Relaxed structures from a DFT study of anatase TiO2 with 1 Dy for Ti and 1 F for O in 16 formula units; lowest arrangement found, stress-free

They can include metastable forms, forms that only their symmetry keeps from distorting, and reference structures, such as a clean host or a free molecule. Many lattices were held, and may come from another functional. Learned potentials proposed many of the starting structures, and made any amorphous part.

A crystal, started in the anatase structure (DyTi15O31F), relaxed in PBEsol with the lattice free:
{"group": "Pm", "cell": {"a": 7.595, "b": 7.549, "c": 9.784, "beta": 90.11}, "sites": [["Dy", "1a", 0.7503, 0, 0.4976], ["F", "1b", 0.75, 0.5, 0.229], ["O", "1a", 0.009, 0, 0.9629], ["O", "1a", 0.0167, 0, 0.5608], ["O", "1a", 0.2504, 0, 0.2992], ["O", "1a", 0.2509, 0, 0.7238], ["O", "1a", 0.4843, 0, 0.5624], ["O", "1a", 0.4913, 0, 0.9633], ["O", "1a", 0.7492, 0, 0.2685], ["O", "1a", 0.7498, 0, 0.728], ["O", "1b", 0.0019, 0.5, 0.5515], ["O", "1b", 0.2493, 0.5, 0.2981], ["O", "1b", 0.25, 0.5, 0.7104], ["O", "1b", 0.4976, 0.5, 0.5516], ["O", "1b", 0.4987, 0.5, 0.9595], ["O", "1b", 0.75, 0.5, 0.7097], ["O", "1b", 0.9993, 0.5, 0.9592], ["O", "2c", 0.0013, 0.2494, 0.2043], ["O", "2c", 0.0019, 0.2523, 0.799], ["O", "2c", 0.2489, 0.2548, 0.0464], ["O", "2c", 0.25, 0.251, 0.4568], ["O", "2c", 0.4975, 0.2501, 0.2042], ["O", "2c", 0.4982, 0.2525, 0.7994], ["O", "2c", 0.7493, 0.2442, 0.0357], ["O", "2c", 0.7496, 0.2832, 0.4285], ["Ti", "1a", 0.013, 0, 0.7591], ["Ti", "1a", 0.2506, 0, 0.5075], ["Ti", "1a", 0.5097, 0, 0.7599], ["Ti", "1b", 0.005, 0.5, 0.7553], ["Ti", "1b", 0.2499, 0.5, 0.5029], ["Ti", "1b", 0.4956, 0.5, 0.7556], ["Ti", "1b", 0.7497, 0.5, 0.5163], ["Ti", "2c", 0.0025, 0.2501, 0.0003], ["Ti", "2c", 0.2494, 0.2496, 0.2522], ["Ti", "2c", 0.4934, 0.2502, 0.0006], ["Ti", "2c", 0.7494, 0.2407, 0.2314]]}

A crystal, started in the anatase structure (DyTi15O31F), relaxed in r2SCAN+rVV10 with the lattice free:
{"group": "Pm", "cell": {"a": 7.603, "b": 7.558, "c": 9.767, "beta": 90.11}, "sites": [["Dy", "1a", 0.7505, 0, 0.4978], ["F", "1b", 0.7501, 0.5, 0.2283], ["O", "1a", 0.0096, 0, 0.9634], ["O", "1a", 0.0168, 0, 0.5605], ["O", "1a", 0.2504, 0, 0.2985], ["O", "1a", 0.2509, 0, 0.724], ["O", "1a", 0.4845, 0, 0.5619], ["O", "1a", 0.4908, 0, 0.9636], ["O", "1a", 0.7491, 0, 0.2677], ["O", "1a", 0.7499, 0, 0.7293], ["O", "1b", 0.002, 0.5, 0.5512], ["O", "1b", 0.2492, 0.5, 0.2978], ["O", "1b", 0.2501, 0.5, 0.7109], ["O", "1b", 0.4976, 0.5, 0.5513], ["O", "1b", 0.4995, 0.5, 0.9599], ["O", "1b", 0.75, 0.5, 0.71], ["O", "1b", 0.9986, 0.5, 0.9596], ["O", "2c", 0.0012, 0.2499, 0.2047], ["O", "2c", 0.0023, 0.2523, 0.7986], ["O", "2c", 0.249, 0.2553, 0.0461], ["O", "2c", 0.2501, 0.251, 0.4572], ["O", "2c", 0.4977, 0.2508, 0.2046], ["O", "2c", 0.4979, 0.2525, 0.799], ["O", "2c", 0.7493, 0.2434, 0.0353], ["O", "2c", 0.7497, 0.2834, 0.4286], ["Ti", "1a", 0.0121, 0, 0.7593], ["Ti", "1a", 0.2507, 0, 0.508], ["Ti", "1a", 0.5087, 0, 0.76], ["Ti", "1b", 0.0051, 0.5, 0.7553], ["Ti", "1b", 0.2499, 0.5, 0.5029], ["Ti", "1b", 0.4957, 0.5, 0.7555], ["Ti", "1b", 0.7497, 0.5, 0.516], ["Ti", "2c", 0.0026, 0.2502, 0.0003], ["Ti", "2c", 0.2494, 0.2495, 0.2524], ["Ti", "2c", 0.4933, 0.2503, 0.0006], ["Ti", "2c", 0.7494, 0.2407, 0.2314]]}

A crystal, started in the anatase structure (1 Dy, 1 F, 31 O and 15 Ti atoms), relaxed in LDA with the lattice free:
48
Lattice="7.4914 0.0001 -0.0117 0.0002 7.5282 -0.0016 -0.0164 -0.0013 9.7021" pbc="T T T"
Ti 0.001 0.032 0.007
Ti 3.744 0.029 -0.003
Ti 0.001 3.727 0.007
Ti 3.744 3.73 -0.003
O 3.786 5.645 0.334
O 7.447 5.646 0.327
O 3.71 1.881 0.443
O 0.037 1.881 0.45
O 0.005 0.013 1.986
O 3.749 0.013 1.978
O 0.007 3.749 1.985
O 3.747 3.749 1.977
F 1.872 5.647 2.218
Ti 3.81 5.645 2.241
Ti 7.422 5.645 2.235
Ti 3.758 1.881 2.441
Ti 0.003 1.881 2.454
O 5.617 5.645 2.589
O 1.886 1.881 2.889
O 5.624 1.883 2.892
O 0.247 5.646 4.152
O 3.499 5.646 4.152
O 0.022 1.883 4.428
O 3.755 1.882 4.439
Dy 5.614 5.647 4.815
Ti 1.873 1.882 4.876
Ti 5.619 1.883 4.925
Ti 1.867 5.646 5.005
O 1.883 0.014 5.345
O 1.884 3.749 5.345
O 5.726 0.119 5.438
O 5.725 3.647 5.44
O 1.853 1.881 6.89
O 1.832 5.645 6.888
O 5.52 1.884 6.998
O 5.562 5.646 7.054
Ti 1.855 0.033 7.328
Ti 1.855 3.73 7.327
Ti 5.601 0.028 7.357
Ti 5.602 3.772 7.358
O 3.707 0.002 7.743
O 3.707 3.76 7.743
O -0.006 0.025 7.752
O -0.005 3.737 7.752
O 1.855 0 9.306
O 5.601 0.07 9.335
O 5.602 3.694 9.335
O 1.855 3.761 9.306
